crystal, space group, method, bulk modulus [GPa]
MgFePd6, "P4/mmm, No. 123", PBEsol, 172